Simulation summary

crystal; symmetry; functional; result
K2Sc2Sb2O; I4/mmm; HSE06; "calculated direct gap E_g^dir 0.45 eV; bandgap calculated with spin–orbit coupling (SOC) 0.24 eV; calculated minimum direct band gap with spin-orbit coupling 0.24 eV"
NH4In(C2O4)2·2H2O; P6222; HSE06; "calculated direct gap E_g^dir 5.37 eV; bandgap calculated with spin–orbit coupling (SOC) 5.34 eV"
NaGaSeS; I212121; r²SCAN+rVV10; calculated direct gap E_g^dir 2.79 eV
NaTlCa2Cl6; R3; HSE06; "calculated direct gap E_g^dir 5.30 eV; bandgap calculated with spin–orbit coupling (SOC) 5.06 eV; calculated minimum direct band gap with spin-orbit coupling 5.06 eV"